First-principles data

Sr₃Sc₂O₅Se (P4/mmm, tetragonal) | hybrid DFT (HSE06) | calculated lowest direct bandgap 4.28 eV | calculated band gap including spin-orbit coupling 4.14 eV